First-principles data

| Formula | Symmetry | Case | Theory | EA [eV] | expt. |
|---|---|---|---|---|---|
| rutile titanium dioxide(100) surface | - | slab thickness = 9.2 Å | PW91 | 5.35 | TiO2 (rutile, P42/mnm): electron affinity = 4 eV (single crystal, derived from Au barrier height, assuming effective mass 9 m0, Au Schottky barrier) |
| hafnium platinum sulfide HfPt2S6 | P-31m | 2D sheet, 1 layer thick | r2SCAN+D3(BJ) | 4.67 | - |